Computed values

## amorphous In-Ga-Zn oxide (In:Ga:Zn = 2:1:2), Zn atom (bonded to 4 O; 3.73 Å from the defect) at an O vacancy holding two H (charge +2; as one H on metal and a hydroxyl; the missing O was bonded to 3 In and 1 Ga; nearest metals Ga at 1.8 Å, In at 2.3 Å, In at 2.5 Å, In at 2.5 Å and Ga at 3.6 Å)
LAK on r2SCAN geometries results
remark: such values missed their lab check; a learned potential made the glass
QCC C_Q for Zn-67: 18.5 MHz